{"formula": "gaseous [(ZnF2)2]⁺", "case": "doublet, rearranged, cation of: zinc difluoride dimer", "xc": "ωB97X-D3(BJ)", "lowest Hirshfeld (stockholder) charge at any one zinc centre [e]": 0.85, "most positive Hirshfeld charge on a single Zn atom [e]": 0.90, "lowest Hirshfeld (stockholder) charge at any one fluorine centre [e]": -0.29, "most positive Hirshfeld charge on a single F atom [e]": -0.11, "minimum Hirshfeld spin population on any Zn atom": -0.01, "highest Zn Hirshfeld spin population": 0.00}